Relaxed structures from a DFT study of Rh(C2H4)2(acac) adsorbed on Rh(211) precovered with 4.5 Si per nm²

They can include metastable forms and reference structures, such as a clean host or a free molecule. Learned potentials proposed many of the starting structures, and made any amorphous part.

A slab (C9H15O2Rh121Si8), relaxed in rev-vdW-DF2 with the first 60 atoms held:
155
Lattice="13.4753 0 0 -2.6951 13.2031 0 0 0 27.5" pbc="T T F"
Rh 6.738 0 6
Rh -0.27 1.32 6
Rh 6.199 2.641 6
Rh -0.808 3.961 6
Rh 5.66 5.281 6
Rh -1.347 6.601 6
Rh 5.121 7.922 6
Rh -1.887 9.242 6
Rh 4.582 10.562 6
Rh -2.426 11.883 6
Rh 2.156 0.44 6.778
Rh 8.624 1.76 6.778
Rh 1.617 3.081 6.778
Rh 8.085 4.401 6.778
Rh 1.078 5.721 6.778
Rh 7.546 7.042 6.778
Rh 0.539 8.362 6.778
Rh 7.007 9.682 6.778
Rh 0 11.002 6.778
Rh 6.468 12.323 6.778
Rh 11.05 0.88 7.556
Rh 4.043 2.2 7.556
Rh 10.511 3.521 7.556
Rh 3.504 4.841 7.556
Rh 9.972 6.161 7.556
Rh 2.965 7.482 7.556
Rh 9.433 8.802 7.556
Rh 2.426 10.122 7.556
Rh 8.894 11.443 7.556
Rh 1.887 12.763 7.556
Rh 0 0 8.334
Rh 6.468 1.32 8.334
Rh -0.539 2.641 8.334
Rh 5.929 3.961 8.334
Rh -1.078 5.281 8.334
Rh 5.39 6.601 8.334
Rh -1.617 7.922 8.334
Rh 4.851 9.242 8.334
Rh -2.156 10.562 8.334
Rh 4.312 11.883 8.334
Rh 8.894 0.44 9.112
Rh 1.887 1.76 9.112
Rh 8.355 3.081 9.112
Rh 1.347 4.401 9.112
Rh 7.816 5.721 9.112
Rh 0.808 7.042 9.112
Rh 7.277 8.362 9.112
Rh 0.27 9.682 9.112
Rh 6.738 11.002 9.112
Rh -0.269 12.323 9.112
Rh 4.312 0.88 9.89
Rh 10.78 2.2 9.89
Rh 3.773 3.521 9.89
Rh 10.241 4.841 9.89
Rh 3.234 6.161 9.89
Rh 9.702 7.482 9.89
Rh 2.695 8.802 9.89
Rh 9.163 10.122 9.89
Rh 2.156 11.443 9.89
Rh 8.624 12.763 9.89
Rh 13.184 1.335 10.593
Rh 6.184 2.639 10.62
Rh 12.647 3.962 10.576
Rh 5.638 5.29 10.624
Rh 12.118 6.585 10.606
Rh 5.102 7.92 10.636
Rh 11.576 9.23 10.589
Rh 4.568 10.558 10.633
Rh 11.037 11.883 10.577
Rh 4.024 13.191 10.591
Rh 2.132 0.438 11.444
Rh 8.589 1.759 11.415
Rh 1.596 3.073 11.43
Rh 1.056 5.721 11.438
Rh -0.029 10.997 11.444
Rh 6.436 12.313 11.416
Rh 8.05 4.405 11.45
Rh 7.521 7.038 11.486
Rh 0.52 8.356 11.454
Rh 6.979 9.659 11.455
Rh 11.037 0.873 12.178
Rh 4.028 2.195 12.197
Rh 10.477 3.524 12.188
Rh 3.505 4.833 12.196
Rh 9.941 6.155 12.206
Rh 2.951 7.486 12.199
Rh 9.428 8.793 12.196
Rh 2.412 10.126 12.178
Rh 8.89 11.441 12.194
Rh 1.878 12.762 12.176
Rh -0.005 0.027 12.903
Rh 12.927 2.676 12.927
Rh 12.401 5.237 12.926
Rh 11.825 7.896 12.947
Rh 11.312 10.563 12.889
Rh 6.482 1.26 12.952
Rh 5.963 3.975 13.01
Rh 4.323 11.916 13.027
Rh 5.445 6.631 13.075
Rh 4.9 9.278 13.11
Rh 8.94 0.44 13.728
Rh 1.326 4.375 13.725
Rh 6.789 11.051 13.742
Rh 8.301 3.014 13.803
Rh 7.363 8.398 13.809
Rh 1.809 1.767 13.873
Rh 0.7 6.99 13.878
Rh 0.15 9.673 13.883
Rh -0.396 12.313 13.879
Rh 7.875 5.65 14.001
Rh 2.027 11.444 14.429
Rh 4.246 0.833 14.456
Rh 10.798 2.207 14.452
Rh 10.332 4.783 14.489
Rh 3.159 6.113 14.503
Rh 2.549 8.837 14.492
Rh 9.318 10.188 14.549
Rh 8.729 12.819 14.544
Rh 3.81 3.507 14.567
Rh 9.762 7.477 14.804
Si 13.057 1.446 14.922
Si 5.971 2.416 14.885
Si 12.038 6.433 14.92
Si 11.518 9.198 14.925
Si 10.957 11.927 14.943
Si 5.396 5.248 14.986
Si 4.588 7.88 14.991
Si 4.177 10.65 15.003
O 7.268 8.58 15.993
C 7.76 5.532 16.105
H 6.276 10.976 16.264
O 6.315 5.728 16.383
C 8.66 6.644 16.518
C 8.424 8.046 16.507
H 7.6 3.395 16.592
C 5.224 10.845 16.591
H 9.244 4.051 16.71
C 8.176 4.285 16.875
Rh 5.638 7.84 17.018
H 4.918 11.819 17.022
H 3.427 6.142 17.198
H 9.449 6.331 17.21
H 9.143 9.969 17.195
H 2.923 7.859 17.641
C 9.05 8.933 17.561
C 5.109 9.726 17.614
C 3.675 7.071 17.72
H 10.042 8.572 17.86
H 8.022 4.472 17.955
H 4.093 9.702 18.044
H 8.391 8.951 18.449
H 5.826 9.902 18.445
C 4.629 7.076 18.731
H 5.155 6.152 18.99
H 4.636 7.866 19.486

A slab (C9H15O2Rh121Si8), relaxed in rev-vdW-DF2 with the first 60 atoms held:
155
Lattice="13.4753 0 0 -2.6951 13.2031 0 0 0 27.5" pbc="T T F"
Rh 6.738 0 6
Rh -0.27 1.32 6
Rh 6.199 2.641 6
Rh -0.808 3.961 6
Rh 5.66 5.281 6
Rh -1.347 6.601 6
Rh 5.121 7.922 6
Rh -1.887 9.242 6
Rh 4.582 10.562 6
Rh -2.426 11.883 6
Rh 2.156 0.44 6.778
Rh 8.624 1.76 6.778
Rh 1.617 3.081 6.778
Rh 8.085 4.401 6.778
Rh 1.078 5.721 6.778
Rh 7.546 7.042 6.778
Rh 0.539 8.362 6.778
Rh 7.007 9.682 6.778
Rh 0 11.002 6.778
Rh 6.468 12.323 6.778
Rh 11.05 0.88 7.556
Rh 4.043 2.2 7.556
Rh 10.511 3.521 7.556
Rh 3.504 4.841 7.556
Rh 9.972 6.161 7.556
Rh 2.965 7.482 7.556
Rh 9.433 8.802 7.556
Rh 2.426 10.122 7.556
Rh 8.894 11.443 7.556
Rh 1.887 12.763 7.556
Rh 0 0 8.334
Rh 6.468 1.32 8.334
Rh -0.539 2.641 8.334
Rh 5.929 3.961 8.334
Rh -1.078 5.281 8.334
Rh 5.39 6.601 8.334
Rh -1.617 7.922 8.334
Rh 4.851 9.242 8.334
Rh -2.156 10.562 8.334
Rh 4.312 11.883 8.334
Rh 8.894 0.44 9.112
Rh 1.887 1.76 9.112
Rh 8.355 3.081 9.112
Rh 1.347 4.401 9.112
Rh 7.816 5.721 9.112
Rh 0.808 7.042 9.112
Rh 7.277 8.362 9.112
Rh 0.27 9.682 9.112
Rh 6.738 11.002 9.112
Rh -0.269 12.323 9.112
Rh 4.312 0.88 9.89
Rh 10.78 2.2 9.89
Rh 3.773 3.521 9.89
Rh 10.241 4.841 9.89
Rh 3.234 6.161 9.89
Rh 9.702 7.482 9.89
Rh 2.695 8.802 9.89
Rh 9.163 10.122 9.89
Rh 2.156 11.443 9.89
Rh 8.624 12.763 9.89
Rh 13.186 1.321 10.629
Rh 6.188 2.621 10.592
Rh 12.647 3.972 10.604
Rh 5.643 5.274 10.577
Rh 12.112 6.599 10.642
Rh 5.107 7.923 10.583
Rh 11.575 9.23 10.626
Rh 4.565 10.575 10.602
Rh 11.036 11.876 10.61
Rh 4.022 13.198 10.579
Rh 8.593 1.759 11.428
Rh 1.587 3.069 11.423
Rh 8.056 4.393 11.447
Rh 1.049 5.721 11.445
Rh 7.006 9.681 11.442
Rh -0.036 11.006 11.448
Rh 6.446 12.314 11.431
Rh 2.121 0.422 11.459
Rh 7.522 7.038 11.451
Rh 0.509 8.357 11.454
Rh 11.046 0.882 12.186
Rh 4.005 2.186 12.196
Rh 10.504 3.522 12.177
Rh 3.491 4.836 12.19
Rh 9.959 6.154 12.185
Rh 2.959 7.482 12.201
Rh 9.425 8.786 12.188
Rh 2.417 10.118 12.191
Rh 8.882 11.447 12.193
Rh 1.865 12.739 12.216
Rh 6.452 1.271 12.919
Rh 5.918 3.939 12.903
Rh 5.391 6.588 12.895
Rh 4.863 9.261 12.895
Rh 4.286 11.927 12.944
Rh 0.027 0.001 13.018
Rh -0.531 2.692 12.971
Rh -2.129 10.552 13.015
Rh -1.047 5.258 13.055
Rh -1.559 7.901 13.12
Rh 8.892 0.453 13.725
Rh 1.388 4.41 13.732
Rh 0.873 7.057 13.819
Rh 0.352 9.655 13.773
Rh 1.834 1.782 13.861
Rh 8.217 3.009 13.888
Rh 7.71 5.684 13.885
Rh 7.163 8.328 13.884
Rh 6.638 11.024 13.858
Rh -0.264 12.312 13.921
Rh 10.091 4.775 14.415
Rh 4.32 0.908 14.463
Rh 10.744 2.222 14.45
Rh 3.858 3.518 14.537
Rh 3.371 6.159 14.55
Rh 9.618 7.438 14.524
Rh 9.037 10.09 14.473
Rh 8.594 12.8 14.541
Rh 2.856 8.81 14.586
Rh 2.212 11.463 14.596
Si 12.983 1.429 14.934
Si 6.085 2.486 14.917
Si 5.572 5.211 14.942
Si 5.047 7.909 14.926
Si 4.493 10.658 14.903
Si 11.72 6.348 15.018
Si 11.176 9.176 14.95
Si 10.637 11.778 14.966
H 1.018 5.97 15.983
C -0.466 12.178 16.047
Rh 0.889 8.655 16.284
O -1.429 9.826 16.265
H -0.781 13.2 16.316
C -1.638 11.275 16.433
O 1.496 10.818 16.514
C 0.915 11.986 16.5
C -0.977 6.395 16.739
C 0.517 6.664 16.697
H 3.977 0.864 17.04
H 12.286 5.403 17.188
H 11.954 7.135 17.354
H 2.636 12.939 17.41
C 1.545 13.049 17.372
H 3.181 9.258 17.556
H 0.978 6.441 17.674
C 2.441 8.475 17.739
H 2.844 7.461 17.78
C -2.127 11.487 17.857
H 10.42 10.922 18.025
H -2.329 12.552 18.045
C 1.236 8.805 18.392
H 1.139 12.924 18.394
H -1.369 11.137 18.579
H 1.051 9.838 18.694
H 0.663 8.053 18.939

A slab (C9H15O2Rh121Si8), relaxed in rev-vdW-DF2 with the first 60 atoms held:
155
Lattice="13.4753 0 0 -2.6951 13.2031 0 0 0 27.5" pbc="T T F"
Rh 6.738 0 6
Rh -0.27 1.32 6
Rh 6.199 2.641 6
Rh -0.808 3.961 6
Rh 5.66 5.281 6
Rh -1.347 6.601 6
Rh 5.121 7.922 6
Rh -1.887 9.242 6
Rh 4.582 10.562 6
Rh -2.426 11.883 6
Rh 2.156 0.44 6.778
Rh 8.624 1.76 6.778
Rh 1.617 3.081 6.778
Rh 8.085 4.401 6.778
Rh 1.078 5.721 6.778
Rh 7.546 7.042 6.778
Rh 0.539 8.362 6.778
Rh 7.007 9.682 6.778
Rh 0 11.002 6.778
Rh 6.468 12.323 6.778
Rh 11.05 0.88 7.556
Rh 4.043 2.2 7.556
Rh 10.511 3.521 7.556
Rh 3.504 4.841 7.556
Rh 9.972 6.161 7.556
Rh 2.965 7.482 7.556
Rh 9.433 8.802 7.556
Rh 2.426 10.122 7.556
Rh 8.894 11.443 7.556
Rh 1.887 12.763 7.556
Rh 0 0 8.334
Rh 6.468 1.32 8.334
Rh -0.539 2.641 8.334
Rh 5.929 3.961 8.334
Rh -1.078 5.281 8.334
Rh 5.39 6.601 8.334
Rh -1.617 7.922 8.334
Rh 4.851 9.242 8.334
Rh -2.156 10.562 8.334
Rh 4.312 11.883 8.334
Rh 8.894 0.44 9.112
Rh 1.887 1.76 9.112
Rh 8.355 3.081 9.112
Rh 1.347 4.401 9.112
Rh 7.816 5.721 9.112
Rh 0.808 7.042 9.112
Rh 7.277 8.362 9.112
Rh 0.27 9.682 9.112
Rh 6.738 11.002 9.112
Rh -0.269 12.323 9.112
Rh 4.312 0.88 9.89
Rh 10.78 2.2 9.89
Rh 3.773 3.521 9.89
Rh 10.241 4.841 9.89
Rh 3.234 6.161 9.89
Rh 9.702 7.482 9.89
Rh 2.695 8.802 9.89
Rh 9.163 10.122 9.89
Rh 2.156 11.443 9.89
Rh 8.624 12.763 9.89
Rh 13.186 1.338 10.595
Rh 6.184 2.638 10.613
Rh 12.649 3.96 10.576
Rh 5.639 5.288 10.633
Rh 12.124 6.589 10.594
Rh 5.106 7.911 10.636
Rh 11.579 9.24 10.579
Rh 4.571 10.554 10.62
Rh 11.035 11.887 10.577
Rh 4.023 13.196 10.571
Rh 2.127 0.44 11.44
Rh 8.591 1.76 11.42
Rh 1.067 5.724 11.431
Rh 0.529 8.363 11.434
Rh -0.028 10.999 11.44
Rh 6.437 12.306 11.429
Rh 1.591 3.087 11.46
Rh 8.054 4.414 11.474
Rh 7.531 7.042 11.463
Rh 6.979 9.651 11.498
Rh 11.033 0.87 12.177
Rh 4.016 2.198 12.22
Rh 10.484 3.522 12.186
Rh 3.499 4.829 12.221
Rh 9.973 6.165 12.186
Rh 2.949 7.478 12.235
Rh 9.423 8.803 12.199
Rh 2.408 10.111 12.197
Rh 8.858 11.433 12.211
Rh 1.869 12.754 12.176
Rh 13.462 0.016 12.905
Rh 6.474 1.264 12.927
Rh 12.916 2.67 12.936
Rh -1.062 5.245 12.923
Rh -1.619 7.931 12.907
Rh 11.309 10.573 12.898
Rh 4.306 11.923 12.948
Rh 5.958 3.958 13.004
Rh 4.879 9.239 13.048
Rh 5.429 6.609 13.079
Rh 8.933 0.445 13.733
Rh 1.328 4.366 13.74
Rh 0.724 7.054 13.783
Rh 6.674 11.04 13.848
Rh 1.798 1.735 13.872
Rh 8.291 3.018 13.85
Rh 7.908 5.698 13.907
Rh 0.192 9.685 13.866
Rh -0.37 12.309 13.858
Rh 7.328 8.416 13.952
Rh 4.278 0.818 14.454
Rh 10.785 2.205 14.454
Rh 10.329 4.79 14.473
Rh 2.64 8.848 14.545
Rh 2.102 11.459 14.46
Rh 8.709 12.814 14.537
Rh 3.814 3.403 14.6
Rh 9.898 7.525 14.623
Rh 9.309 10.187 14.563
Rh 3.083 6.078 14.742
Si 13.038 1.431 14.928
Si 6.073 2.385 14.898
Si 5.309 5.168 14.922
Si 12.032 6.46 14.886
Si 11.547 9.251 14.934
Si 4.329 10.695 14.916
Si 10.961 11.937 14.941
Si 4.677 7.835 14.98
H 0.776 4.662 15.547
C 7.66 5.745 16.018
C 7.937 7.18 15.955
C 1.581 5.28 16.093
C 7.013 8.303 16.068
O 6.328 5.353 16.258
O 5.66 8.027 16.329
H 1.075 6.195 16.428
H 8.94 7.429 16.4
H 8.411 3.843 16.707
H 9.641 5.154 16.735
H 6.856 10.358 16.723
H 8.528 9.711 16.77
C 8.572 4.913 16.895
C 7.46 9.464 16.929
Rh 4.07 4.883 17.003
H 1.953 3.365 17.067
C 2.134 4.445 17.183
H 5.646 2.798 17.725
H 8.341 5.121 17.958
H 7.329 9.189 17.993
C 4.71 3.178 18.146
H 3.906 2.44 18.205
H 1.865 4.792 18.197
C 4.716 4.321 18.958
H 5.651 4.847 19.168
H 3.906 4.505 19.668

A slab (C9H15O2Rh121Si8), relaxed in rev-vdW-DF2 with the first 60 atoms held:
155
Lattice="13.4753 0 0 -2.6951 13.2031 0 0 0 27.5" pbc="T T F"
Rh 6.738 0 6
Rh -0.27 1.32 6
Rh 6.199 2.641 6
Rh -0.808 3.961 6
Rh 5.66 5.281 6
Rh -1.347 6.601 6
Rh 5.121 7.922 6
Rh -1.887 9.242 6
Rh 4.582 10.562 6
Rh -2.426 11.883 6
Rh 2.156 0.44 6.778
Rh 8.624 1.76 6.778
Rh 1.617 3.081 6.778
Rh 8.085 4.401 6.778
Rh 1.078 5.721 6.778
Rh 7.546 7.042 6.778
Rh 0.539 8.362 6.778
Rh 7.007 9.682 6.778
Rh 0 11.002 6.778
Rh 6.468 12.323 6.778
Rh 11.05 0.88 7.556
Rh 4.043 2.2 7.556
Rh 10.511 3.521 7.556
Rh 3.504 4.841 7.556
Rh 9.972 6.161 7.556
Rh 2.965 7.482 7.556
Rh 9.433 8.802 7.556
Rh 2.426 10.122 7.556
Rh 8.894 11.443 7.556
Rh 1.887 12.763 7.556
Rh 0 0 8.334
Rh 6.468 1.32 8.334
Rh -0.539 2.641 8.334
Rh 5.929 3.961 8.334
Rh -1.078 5.281 8.334
Rh 5.39 6.601 8.334
Rh -1.617 7.922 8.334
Rh 4.851 9.242 8.334
Rh -2.156 10.562 8.334
Rh 4.312 11.883 8.334
Rh 8.894 0.44 9.112
Rh 1.887 1.76 9.112
Rh 8.355 3.081 9.112
Rh 1.347 4.401 9.112
Rh 7.816 5.721 9.112
Rh 0.808 7.042 9.112
Rh 7.277 8.362 9.112
Rh 0.27 9.682 9.112
Rh 6.738 11.002 9.112
Rh -0.269 12.323 9.112
Rh 4.312 0.88 9.89
Rh 10.78 2.2 9.89
Rh 3.773 3.521 9.89
Rh 10.241 4.841 9.89
Rh 3.234 6.161 9.89
Rh 9.702 7.482 9.89
Rh 2.695 8.802 9.89
Rh 9.163 10.122 9.89
Rh 2.156 11.443 9.89
Rh 8.624 12.763 9.89
Rh 13.186 1.324 10.598
Rh 6.188 2.626 10.596
Rh 12.644 3.966 10.597
Rh 5.642 5.28 10.587
Rh 12.123 6.596 10.622
Rh 5.104 7.922 10.595
Rh 11.58 9.227 10.608
Rh 4.568 10.572 10.601
Rh 11.043 11.868 10.598
Rh 4.023 13.198 10.575
Rh 8.593 1.758 11.431
Rh 1.59 3.067 11.42
Rh 8.055 4.398 11.448
Rh 1.06 5.719 11.436
Rh 6.45 12.312 11.426
Rh 2.131 0.416 11.451
Rh 7.533 7.042 11.45
Rh 0.525 8.35 11.465
Rh 6.991 9.675 11.452
Rh -0.028 10.994 11.456
Rh 11.042 0.875 12.184
Rh 4.008 2.201 12.2
Rh 10.492 3.52 12.187
Rh 3.5 4.853 12.212
Rh 9.954 6.152 12.197
Rh 2.944 7.491 12.236
Rh 9.42 8.797 12.204
Rh 2.394 10.117 12.224
Rh 8.874 11.434 12.207
Rh 1.858 12.76 12.178
Rh 6.458 1.272 12.931
Rh -0.536 2.663 12.942
Rh 5.927 3.952 12.913
Rh 5.388 6.606 12.922
Rh 4.84 9.265 12.936
Rh 4.303 11.929 12.926
Rh -2.674 13.201 12.931
Rh -1.069 5.234 13.002
Rh -1.575 7.892 13.023
Rh -2.133 10.532 12.964
Rh 8.906 0.447 13.727
Rh 1.398 4.341 13.696
Rh 0.288 9.618 13.82
Rh 1.831 1.739 13.853
Rh 8.243 3.029 13.878
Rh 7.731 5.696 13.904
Rh 0.844 6.899 13.903
Rh 7.222 8.364 13.867
Rh 6.661 11.023 13.866
Rh -0.37 12.252 14.106
Rh 4.295 0.89 14.449
Rh 10.763 2.219 14.452
Rh 3.878 3.52 14.548
Rh 10.149 4.791 14.462
Rh 9.677 7.466 14.537
Rh 2.168 11.5 14.49
Rh 8.647 12.803 14.543
Rh 2.792 8.896 14.631
Rh 9.179 10.126 14.556
Rh 3.36 6.249 14.781
Si 13.01 1.383 14.905
Si 6.074 2.469 14.917
Si 5.557 5.233 14.931
Si 11.784 6.438 14.938
Si 5.089 7.946 14.91
Si 4.451 10.704 14.908
Si 10.811 11.882 14.906
Si 11.332 9.194 15.009
H 1.252 3.899 15.849
H -0.529 4.206 15.765
C 0.693 6.039 15.87
C 0.488 11.97 16.035
C 0.421 4.569 16.177
O -0.549 6.741 16.238
H 1.631 11.749 16.213
Rh -0.374 9.031 16.434
H 0.419 13.011 16.431
C 1.976 6.396 16.543
O 1.853 8.807 16.655
C 2.403 7.677 16.995
C -0.207 11.007 16.964
H 2.395 5.577 17.141
H -1.204 11.407 17.225
H 0.375 4.453 17.278
H 10.862 7.995 17.639
H 4.113 8.643 17.869
C 11.528 8.821 17.905
H 0.386 10.929 17.897
H 4.078 6.864 18.119
C 3.468 7.773 18.052
H 11.015 9.768 18.09
C -0.706 8.551 18.509
H -0.391 7.515 18.664
H 2.961 7.936 19.019
H -0.231 9.293 19.154
